- orthorhombic TiGeO4 in Cmmm, orthorhombic: DFT (PBE) calculated band gap 1.23 eV
- wurtzite aluminium antimonide, (11-20) slab, slab thickness = 6.6 Å: HSE06@PBE calculated band gap 1.11 eV; vs expt.: bulk AlSb (sphalerite, F-43m): band gap = 1.58 eV (300 K, indirect)
- tetragonal niobium monoarsenide in I41md, tetragonal, (1 1 0) slab, slab thickness = 4.9 Å: DFT (PBE) (remark: doubtful: it includes the strain energy of another functional's geometry) surface energy 1.44 J/m2
- rhombohedral AgAu4 in R-3m, rhombohedral, (10-11) slab, slab thickness = 7.6 Å: DFT (PBE) mean distance to the nearest neighbour 2.852 Å, distance between the film's outermost nuclei 7.230 Å, shortest distance between two atoms 2.844 Å
- Ga3Al3NAs5 in Pmm2, neutral Al vacancy (site 3 of 3), 24-atom cell: DFT-LDA (remark: doubtful) net spin moment of the cell 0.309 μB, largest spin moment on one atom 0.104 μB
- In6AlGaN8 in Cm: DFT (PBEsol) (remark: doubtful: the gap is so narrow that the bands may be crossed or inverted) calculated band gap 0.10 eV
- monoclinic magnesium metavanadate in C2/m, monoclinic, (0 1 0) slab, slab thickness = 6.9 Å: DFT (PBE) electron affinity 4.68 eV
- monoclinic W3NbS7Se in Pm, monoclinic: PBE+D3(BJ) density of states within about 0.4 eV of the Fermi level 0.236 states/eV per atom
- trigonal GaCaGeH in P3m1, trigonal, neutral H vacancy, relative to the pure elements, supercell of 36 atoms: DFT (PBE) formation energy 0.33 eV
- tetragonal AgRu3 in P4/mmm, tetragonal: DFT (PBE) calculated band gap 0.00 eV
- monoclinic MgAuCa6 in C2/m, monoclinic, (1 0 0) slab, slab thickness = 17.7 Å: DFT (PBEsol) surface energy 0.74 J/m2
- rhombohedral Ga2In3AsSb4 in R3m, rhombohedral, (11-20) slab, slab thickness = 4.5 Å: revPBE+D3(BJ) ionization energy 4.70 eV